Calculated properties

[DD-RSH-CAM] A-La2O3, F_O, Wyckoff 1a site, coordinated by 6 La and 6 O, mean neighbour distance 2.94 Å (remark: a lower state may be missing; a further charge may be stable; this method missed its lab check): most positive thermodynamically stable charge state = 1 e